DFT results

Calculations on hexagonal La$_{4}$InGaN$_{2}$ [P$\bar{6}$m2] with BEEF-vdW yield a calculated band gap E$_{g}$ of 0.00 eV. Calculations on cubic Ca$_{8}$Co [Fm$\bar{3}$m] with DFT-LDA yield an atomic volume of 33.6 Å³ per atom.